* sinoite (disilicon dinitride oxide), C_N–C_N, most stable geometry for each charge state: DFT-HSE06 (remark: the supercell may bias an open shell's anisotropy; not checked against measurements) shift of the defect formation energy on -1.5% hydrostatic volume change, q = -1, Fermi level pinned at the valence band maximum 157 meV, shift of the defect formation energy on +1.5% hydrostatic volume change, q = -1, Fermi level pinned at the valence band maximum -161 meV, strain-induced shift in formation energy under -2% in-plane biaxial strain on (001), q = -1, EF = E_VBM 254 meV, strain-induced shift in formation energy under +2% in-plane biaxial strain on (001), q = -1, EF = E_VBM -292 meV, formation energy relative to the unstrained crystal at -1% strain under [100] uniaxial stress, charge -1, Fermi energy at the valence band edge 51 meV, formation energy relative to the unstrained crystal at +1% strain under [100] uniaxial stress, charge -1, Fermi energy at the valence band edge -59 meV
* cubic diamond (carbon), N_C–Ge_C, most stable geometry for each charge state: DFT-HSE06 change in defect formation energy at -1.5% volumetric strain under hydrostatic deformation, charge state 0 543 meV, change in defect formation energy at +1.5% volumetric strain under hydrostatic deformation, charge state 0 -530 meV, E_f(ε) − E_f(0) for charge state q = 0, biaxial strain ε = -2% in the (001) plane, most favorable orientation 1045 meV, E_f(ε) − E_f(0) for charge state q = 0, biaxial strain ε = +2% in the (001) plane, most favorable orientation -1354 meV, change in defect formation energy at -1% strain under uniaxial stress along [110] for charge state 0, most favorable orientation 246 meV, change in defect formation energy at +1% strain under uniaxial stress along [110] for charge state 0, most favorable orientation -428 meV
* α-quartz SiO2 (P3221), Hf on Si's site next to Hf on Si's site, in its lowest form at each charge: DFT-HSE06 (remark: the supercell may bias an open shell's anisotropy; not checked against measurements) shift of the defect formation energy on -1.5% hydrostatic volume change, q = -1, Fermi level pinned at the valence band maximum 154 meV, shift of the defect formation energy on +1.5% hydrostatic volume change, q = -1, Fermi level pinned at the valence band maximum -148 meV, strain-induced shift in formation energy under -2% in-plane biaxial strain on (001), q = -1, EF = E_VBM 380 meV, change in defect formation energy at -1% strain under uniaxial stress along [100] for charge state -1, most favorable orientation, Fermi level at the VBM 60 meV, change in defect formation energy at +1% strain under uniaxial stress along [100] for charge state -1, most favorable orientation, Fermi level at the VBM -144 meV
* α-alumina, Zr_Al–Zr_Al, most stable geometry for each charge state: DFT-HSE06 (remark: the supercell may bias an open shell's anisotropy; not checked against measurements) shift of the defect formation energy on -1.5% hydrostatic volume change, q = +1, Fermi level pinned at the valence band maximum 540 meV, shift of the defect formation energy on +1.5% hydrostatic volume change, q = +1, Fermi level pinned at the valence band maximum -521 meV, strain-induced shift in formation energy under -2% in-plane biaxial strain on (001), q = +1, EF = E_VBM 1415 meV, strain-induced shift in formation energy under +2% in-plane biaxial strain on (001), q = +1, EF = E_VBM -1118 meV, change in defect formation energy at -1% strain under uniaxial stress along [100] for charge state +1, most favorable orientation, Fermi level at the VBM 242 meV, change in defect formation energy at +1% strain under uniaxial stress along [100] for charge state +1, most favorable orientation, Fermi level at the VBM -201 meV
* α-gallium nitride, Mg_Ga–B_Ga, most stable geometry for each charge state: DFT-HSE06 (remark: not checked against measurements) change in defect formation energy at -1.5% volumetric strain under hydrostatic deformation, charge state 0 -72 meV, change in defect formation energy at +1.5% volumetric strain under hydrostatic deformation, charge state 0 61 meV, strain-induced shift in formation energy under -2% in-plane biaxial strain on (001), charge state q = 0 -62 meV, strain-induced shift in formation energy under +2% in-plane biaxial strain on (001), charge state q = 0 -55 meV, change in defect formation energy at -1% strain under uniaxial stress along [100] for charge state 0, most favorable orientation -42 meV, change in defect formation energy at +1% strain under uniaxial stress along [100] for charge state 0, most favorable orientation -32 meV
* diamond cubic silicon, S_Si–S_Si, most stable geometry for each charge state: DFT-HSE06 change in defect formation energy at -1.5% volumetric strain under hydrostatic deformation, charge state 0 -23 meV, change in defect formation energy at +1.5% volumetric strain under hydrostatic deformation, charge state 0 17 meV, E_f(ε) − E_f(0) for charge state q = 0, biaxial strain ε = -2% in the (001) plane, most favorable orientation -165 meV, change in defect formation energy at -1% strain under uniaxial stress along [110] for charge state 0, most favorable orientation -63 meV, change in defect formation energy at +1% strain under uniaxial stress along [110] for charge state 0, most favorable orientation -24 meV
* monoclinic hafnium oxide, Sc_Hf–Nb_Hf, most stable geometry for each charge state: DFT-HSE06 (remark: not checked against measurements) change in defect formation energy at -1.5% volumetric strain under hydrostatic deformation, charge state 0 -70 meV, change in defect formation energy at +1.5% volumetric strain under hydrostatic deformation, charge state 0 67 meV, strain-induced shift in formation energy under -2% in-plane biaxial strain on (001), charge state q = 0 -174 meV, strain-induced shift in formation energy under +2% in-plane biaxial strain on (001), charge state q = 0 121 meV, ΔE^f (q = 0, σ ∥ [100], ε = -1%) -21 meV, ΔE^f (q = 0, σ ∥ [100], ε = +1%) 21 meV
* monoclinic zirconia (P2₁/c, monoclinic), Si_Zr–Nb_Zr, most stable geometry for each charge state: DFT-HSE06 (remark: not checked against measurements) shift of the defect formation energy on -1.5% hydrostatic volume change, q = +1, Fermi level pinned at the valence band maximum -107 meV, shift of the defect formation energy on +1.5% hydrostatic volume change, q = +1, Fermi level pinned at the valence band maximum 87 meV, strain-induced shift in formation energy under -2% in-plane biaxial strain on (001), q = +1, EF = E_VBM -471 meV, strain-induced shift in formation energy under +2% in-plane biaxial strain on (001), q = +1, EF = E_VBM 175 meV, formation energy relative to the unstrained crystal at -1% strain under [100] uniaxial stress, charge +1, Fermi energy at the valence band edge -30 meV, formation energy relative to the unstrained crystal at +1% strain under [100] uniaxial stress, charge +1, Fermi energy at the valence band edge 24 meV